{"formula": "Sc₃CoRh₂Pt₆", "sg": "C2/m", "case": "-2.4% biaxial strain in the (001) plane", "xc": "BEEF-vdW", "magnetic moment per atom [μB/atom]": 0.2}
{"formula": "Sc₁₂AlSn₃", "sg": "P4/mmm", "xc": "MACE-MPA-0 (machine-learned potential)", "compression modulus [GPa]": 60}
{"formula": "Mn₃Sn", "sg": "Pm-3m", "xc": "PBEsol+DMFT", "remark": "not the ground state", "calculated bandgap energy [eV]": 0.0, "expt.": "Mn3Sn (P63/mmc): band gap = 0 eV (a metal, no gap)"}
{"formula": "TaIr3O8", "sg": "R-3", "xc": "HSE06", "volume per atom [Å³/atom]": 10}